Task: estimate the PBEsol result for orthorhombic Pb4SnSe2STe2 (Amm2) (remark: doubtful: the cell and its end members may not have kept one structure).
Answer: E_mix (ref. Pb4SnSe3Te2 and Pb4SnS3Te2, both I4mm) 3.874 meV per atom